First-principles data

Compound & Case & Method & ²⁵Mg quadrupolar coupling constant C_Q [MHz] & Electric field gradient asymmetry parameter & Voronoi spin population of the atom [electrons] \\
\hline
magnesium oxide (MgO) & Ti-Na pair (Ti_Mg–Na_Mg), charge 0, spin 1/2, about Cs symmetry, nucleus: Mg with 6 O at 2.08 to 2.13 Å, 2.98 Å from the atom with the most spin, mean of 2 alike & HSE06 & -1.69 & 0.47 & 0.002 \\